Q: What does DFT (r2SCAN) give for ordered Ba$_{1.5}$Ca$_{0.5}$GeO$_{3}$ (P$\bar{3}$m1, no. 164)?
A: The elastic shear modulus is 43.7 GPa, the Young's modulus (Y) is 109 GPa, the Poisson's coefficient ν is 0.25, the density is 5.40 g/cm³, the bulk modulus is 74.0 GPa and the universal anisotropic index is 0.20.